First-principles data

Compound & Case & Theory & Remark & out-of-plane distance from the centre plane of the sheet [Å] & Bader charge on the Bi atom [e] & Shortest Bi-O distance [Å] & Sheet distortion energy (E$_{dist}$) [eV] \\
\hline
one Bi atom on free-standing nanoporous graphene with a pore made by removing one carbon hexagon, its 6 rim atoms replaced by O & at the transition state for passing through & r2SCAN+rVV10 & the top is a crossing of two electronic states & 0.36 & 0.41 & 2.85 & 0.05 \\